First-principles data

formula; space group; system; experimental value; theory; result
GaAlP2; P3m1; -; -; DFT (LDA); "a-axis lattice constant 3.821 Å; unit cell dimension c 6.296 Å; density ρ 3.309 g cm⁻³; mean distance to the closest neighbouring atom 2.344 Å; minimum first-shell coordination distance d_min of P 2.344 Å; maximum distance from P to its first-shell neighbors 2.365 Å"
ordered Sn0.5Ge0.5Te2; Cmc2_1; +0.75% equibiaxial strain in (010); -; rev-vdW-DF2; "a-axis lattice constant 4.292 Å; unit-cell edge length b 14.48 Å; unit cell dimension c 12.03 Å; density ρ 6.234 g cm⁻³; mean distance to the closest neighbouring atom 2.818 Å; minimum first-shell coordination distance d_min of Sn 2.923 Å"
Ba3B2As4; P212121; -1% biaxial strain in the (010) plane; -; DFT-PBE; calculated E_g 1.26 eV
FePtNi2; R-3m; +1% strain along the [0001] axis, no transverse cell relaxation; -; DFT-PBEsol; "density of states within about 0.2 eV of the Fermi energy 1.047 states/eV per atom; average electron speed at the Fermi level 3.276 10⁵ m/s; spin polarization near the Fermi level -63.56 %; largest single-site spin moment (m_max) 2.677 μ_B; elastic strain energy 1.318 meV atom⁻¹; σ (uniaxial, tension positive) 3.740 GPa"
In4N3P; Pmm2; -; -; SevenNet-0 (machine-learned potential); atomic volume 18.3 A^3/atom
NaCl-type CuI; -; -; CuI (F-43m): band gap 3.1 eV (approximate value); PBE+D3(BJ); calculated E_g 0.00 eV
Ca6MnN5; P63/mcm; spins ferromagnetic; -; DFT-r2SCAN; net magnetization 0.17 μ_B/atom
ordered Al0.75In1.25O3; P1; -; -; DFT-PBE; calculated min. direct gap 1.865 eV